DFT results

| compound | symmetry | functional | wavenumber of the lowest-lying q = 0 optical phonon at the HSE06 level (negative for an unstable mode) [cm-1] | highest Γ-point phonon frequency without LO-TO splitting (HSE06) [cm-1] | minimum phonon frequency over cell-doubling q-points from HSE06 (negative values denote imaginary frequencies) [cm-1] | HSE06 imaginary soft-mode frequency (most negative value, 0 if none) [cm-1] | HSE06 maximum phonon frequency ω_max [cm-1] | average phonon frequency (HSE06) [cm-1] |
|---|---|---|---|---|---|---|---|---|
| CaMgW2O8 (calcium magnesium tungsten oxide) | C2/m, No. 12 | harmonic phonons in HSE06 (as a correction to r2SCAN's) | 77 | 1010 | 47 | 0 | 1032 | 386 |